Computed values

compound & case & functional & remark & lower bound on the imaginary barrier frequency ω‡ [1/cm] \\
\hline
hydroxylated α-cristobalite SiO$_{2}$(101) (single silanols, 4.9 OH/nm²) & reaction O-SiH2(NHtBu)* + MeOH → O-SiH2(OMe)* + tBuNH2 (co-reactant's ligand exchange; following O-H* + SiH2(NHtBu)2 → O-SiH2(NHtBu)* + tBuNH2; the grafted Si is bonded to one O of the surface), lateral cell size 1.63 nm² & r2SCAN+rVV10 & the saddle covers only part of the step; so low a frequency is only rough & 145 \\
β-Si$_{3}$N$_{4}$(0001) (NH$_{2}$: 6.0/nm², NH: 6.0/nm²) & reaction N-H* + As(NMe2)3 → N-As(NMe2)2* + HNMe2 (first ligand exchange), lateral cell size 1.50 nm² & r2SCAN+rVV10 & so low a frequency is only rough & 185 \\